DFT results

trigonal AlAsInSb [P3m1, no. 156], (11-20) face, 4.3 Å slab
functional: GGA-PBEsol
electron affinity χ: 3.72 eV